First-principles data

When Al substituting for Sn (site 1 of 2) in MgPbSnS₃ (space group #156) (1 in 8) is calculated with r2SCAN, the substitutional energy is -0.85 eV.
When K substituting for Ca in CaRu₂P₂ (space group #139) (1 in 5) is calculated with r2SCAN+SOC, the substitutional energy is 1.97 eV.
When Sr substituting for La in LaScGa2 (space group P4/mmm) (1 in 8) is calculated with SevenNet-0 (machine-learned potential), the substitutional energy is 0.59 eV.
We ran AM05 on Cd substituting for Hg (site 5 of 5) in Hg5SeTe4 (space group Cm) (1 in 15) (remark: doubtful: it includes the strain energy of another functional's geometry) and found that its substitutional energy is -0.43 eV.
We ran r2SCAN on Sn substituting for Zn in Ag₃Zn₂Al₆ (space group #166) (1 in 8) (remark: doubtful) and found that its substitutional energy is 0.82 eV.
We ran GAM on N substituting for O in cubic cadmium peroxide (1 in 16) and found that its substitutional energy is 2.51 eV.
When La substituting for Ba (12-fold site) in Ba₈Sr₆Ir (space group #148) (1 in 16) is calculated with HSE06, the substitutional energy is 0.84 eV.
When P substituting for N (next to 1 In, 2 Sc and 3 Y) in Y₃Sc₃In₂N₈ (space group #10) (1 in 16) is calculated with SCAN+rVV10 (remark: doubtful: it includes the strain energy of another functional's geometry), the substitutional energy is 2.71 eV.
We ran HSE06 on Sb substituting for Ge in Ca₅GaGe₂ (space group #140) (1 in 8) (remark: doubtful: it includes the strain energy of another functional's geometry) and found that its substitutional energy is -0.85 eV.
We ran HSE06 on Cd substituting for Au (next to 4 Ag, 2 Au and 6 Zn) in Au₅Ag₂Zn₅ (space group #12) (1 in 15) and found that its substitutional energy is 0.42 eV.
When Au substituting for Pb in zero-dimensional perovskite tetracesium lead hexabromide (1 in 4) is calculated with PBEsol, the substitutional energy is 2.90 eV.
We ran r2SCAN+rVV10 on Ag substituting for Mn (site 1 of 2) in Mn₂FeTaO₆ (space group #146) (1 in 8) (remark: doubtful: it includes the strain energy of another functional's geometry) and found that its substitutional energy is 3.53 eV.
When Cr substituting for Ti (3-fold site) in Ti₃C₂Si MAX phase (1 in 24) is calculated with PBEsol, the substitutional energy is 1.52 eV.
When Pb substituting for Sn (next to 6 S) in Hf₂Sn₂S₇Se (space group #156) (1 in 6) is calculated with LDA (remark: doubtful: it includes the strain energy of another functional's geometry), the substitutional energy is 1.31 eV.
When As substituting for N in Ba2PdCuN (space group P4/mmm) (1 in 6) is calculated with r2SCAN, the substitutional energy is 0.19 eV.
We ran vdW-DF3-opt1 on S substituting for Te (site 2 of 2) in RbScTe₂ (space group #160) (1 in 14) (remark: doubtful: it includes the strain energy of another functional's geometry) and found that its substitutional energy is -0.95 eV.